DFT results

Task: estimate the HSE06@PBE result for NaNO2 (Imm2) (-1.6% uniaxial strain along [001]).
Answer: computed bandgap 4.41 eV
Experimentally, unstrained NaNO2 (Imm2) has an optical gap of 3.14 eV (single crystal, 298 K, approximate, optical absorption edge).

Task: estimate the TPSS result for orthorhombic Ag3Cu3In2 (Pmm2).
Answer: computed bandgap 0.00 eV